Calculated properties

WSSe in P-3m1, no. 164, two-dimensional (2D) nanosheet, 1-layer by HSE06@PBE (remark: doubtful) → ionization potential (IP) 6.0 eV
CdZnCl4 in C2/m, no. 12, two-dimensional (2D) nanosheet, number of layers: 3 by HSE06@PBE → ionization potential (IP) 8.8 eV
GeSnC2 in R3m, no. 160 by PET-OMat-S (machine-learned potential) → heat of formation 0.7 eV atom⁻¹
HfTiV2O8 in P2, no. 3 by DFT-PBEsol → net spin moment 0.2 μB per atom
(100) HZO surface in P2_1, no. 4, 5.1 Å thick layer by DFT-PBE → electron affinity χ 3.8 eV
CsRb in P21/m, (010) surface, 21.0 Å film by PET-MAD-S 1.6 (machine-learned potential) → surface energy σ 0.1 J m⁻²
Sn3Ge3P2N6 in P-6 by MACE-MPA-0 (machine-learned potential) → heat of formation 0.2 eV atom⁻¹
(10-10) AuZn surface in P6_3/mmc, no. 194, 10.2 Å thick layer by DFT-PBEsol → workfunction 4.3 eV
TiNiGeSi in Pmn2_1, no. 31 by MACE-MPA-0 (machine-learned potential) → heat of formation -0.4 eV atom⁻¹
(10-10) InGaO3 II surface, 5.7 Å thick layer by DFT (LDA) → average distance from each atom to its closest neighbor 1.938 Å, slab thickness between the outermost nuclei 4.710 Å, minimum atomic pair distance r_min 1.803 Å
(100) Ti3CN2 surface in C2/m, no. 12, 9.0 Å thick layer by DFT (r2SCAN) → calculated energy gap 0.0 eV
HfTi2N3 in P2/m, no. 10, nitrogen-site carbon (C(N)) (site 4 of 4), 1 out of 12 by SevenNet-l3i5 (machine-learned potential) → energy of substitution 1.5 eV
zinc metasilicate in C2/m, no. 12 by DFT (LDA) (remark: doubtful) → orientationally averaged effective hole mass (harmonic average) 2.005 m_0
(10-10) cinnabar mercury telluride surface, 9.6 Å thick layer by DFT-PBE → surface energy σ 0.3 J m⁻²
CdZn5S3O3 in P3m1 by DFT (LDA) (remark: doubtful) → polycrystalline shear modulus in the Voigt-Reuss-Hill approximation 27.18 GPa, VRH-averaged elastic modulus E 75.03 GPa, elastic modulus C11 139.9 GPa, elastic modulus C12 87.54 GPa, elastic modulus C13 75.99 GPa, elastic modulus C33 183.0 GPa
(11-20) CuPt-ordered AlGaAs2 surface, 6.0 Å thick layer by DFT-PBEsol → ionization potential (IP) 5.2 eV
ZrV2CN2 in P3m1, (11-20) surface, 4.5 Å film by DFT-PBEsol → workfunction 3.7 eV
chalcopyrite AgGaSe2 in I-42d, (110) surface, 4.2 Å film by DFT-PBE → calculated energy gap 2.3 eV; vs experiment: bulk AgGaSe2 (chalcopyrite, I-42d): band gap = 1.82 eV
(11-20) alpha-lithium aluminate surface in R-3m, no. 166, 7.0 Å thick layer by rSCAN → ionization potential (IP) 6.0 eV
WRe2O9 in P4/mmm by PET-OMat-S (machine-learned potential) → elastic modulus C44 71.84 GPa, VRH Poisson's ratio 0.267
InGa6Sb7 in Imm2, no. 44, antimony-site selenium (Se(Sb)) (site 2 of 4), x_Se = 14.3% by TPSS (remark: doubtful) → net spin magnetization integrated over the cell 0.012 Bohr magnetons, maximum site-projected spin moment 0.003 Bohr magnetons
(101) PtCuAl4 surface in P4/mmm, no. 123, 10.1 Å thick layer by PET-MAD-S 1.6 (machine-learned potential) → surface energy σ 1.2 J m⁻²
SnGeSe4 in P2/m by PBE+D3(BJ) → atomic volume 24 Å^3/atom
Sc3In2AlN6 in C2/m, no. 12 by PET-MAD-S 1.6 (machine-learned potential) → atomic volume 11 Å^3/atom